At the PBEsol on HSE06 geometries level, Ag substituting for Si (Ag_Si) in 4H-SiC (4H polytype, charge 0, spin 3/2, on the hexagonal site of Si, about C3v symmetry, nucleus: Si with 4 C at 1.85 to 1.89 Å, 3.13 Å from the atom with the most spin, mean of 3 alike) shows a net spin on the atom (in its Voronoi cell) of 0.016 electrons. At the PBEsol on HSE06 geometries level, interstitial Ti in diamond cubic Si in Fd-3m (charge 0, spin 1, about C3v symmetry, nucleus: Si with 4 Si at 2.33 to 2.41 Å and 1 Ti at 2.47 Å, 2.47 Å from the atom with the most spin, mean of 3 alike) (remark: the ground state is unsure) shows a net spin on the atom (in its Voronoi cell) of 0.044 electrons. According to HSE06 hybrid DFT, Sn on Hf's site next to W on Hf's site in monoclinic HfO2 in P21/c (charge 0, spin 1, about C1 symmetry, nucleus: Hf with 7 O at 2.04 to 2.25 Å, 3.41 Å from the atom with the most spin) has a net spin on the atom (in its Voronoi cell) of 0.003 electrons and a net d spin on the atom (in its PAW sphere) of 0.002 electrons. At the HSE06 hybrid DFT level, Hf substituting for Al neighboring Zr substituting for Al (Hf_Al–Zr_Al) in AlN (charge +1, spin 1/2, about C1 symmetry, nucleus: Zr with 4 N at 2.04 to 2.10 Å, part of the defect and with the most spin) shows a net spin on the atom (in its Voronoi cell) of 0.318 electrons, a net s spin on the atom (in its PAW sphere) of 0.025 electrons, a net p spin on the atom (in its PAW sphere) of 0.014 electrons, a net d spin on the atom (in its PAW sphere) of 0.152 electrons and a net f spin on the atom (in its PAW sphere) of 0.002 electrons. At the PBEsol on HSE06 geometries level, La substituting for Zr neighboring W substituting for Hf (La_Zr–W_Hf) in HfZrO₄ in Pc (polar orthorhombic phase, Hf and Zr in alternate (001) planes, charge 0, spin 1/2, about C1 symmetry, nucleus: Hf with 7 O at 2.04 to 2.25 Å, 3.84 Å from the atom with the most spin) shows a net spin on the atom (in its Voronoi cell) of 0.004 electrons. According to DD-PBE0 on HSE06 geometries, F on O's site next to a vacancy of O in hexagonal La2O3 in P-3m1 (charge -2, spin 3/2, on the O site with 6 La at a mean 2.73 Å and the O site with 4 La at a mean 2.39 Å, about Cs symmetry, nucleus: La with 6 O at 2.41 to 2.86 Å, 3.69 Å from the atom with the most spin) (remark: the ground state is unsure) has a net spin on the atom (in its Voronoi cell) of 0.195 electrons. At the HSE06 hybrid DFT level, Co substituting for Sn (Co_Sn) in cassiterite (SnO₂) (charge 0, spin 1/2, about D2h symmetry, nucleus: Sn with 6 O at 2.06 to 2.09 Å, 3.68 Å from the atom with the most spin, mean of 4 alike) shows a net spin on the atom (in its Voronoi cell) of 0.001 electrons, a net s spin on the atom (in its PAW sphere) of 0.001 electrons and a net d spin on the atom (in its PAW sphere) of -0.001 electrons. According to PBEsol on HSE06 geometries, Ag substituting for Zr (Ag_Zr) in monoclinic ZrO₂ in P2₁/c (charge -2, spin 1/2, about C1 symmetry, nucleus: Zr with 7 O at 1.97 to 2.28 Å, 3.84 Å from the atom with the most spin) has a net spin on the atom (in its Voronoi cell) of 0.011 electrons.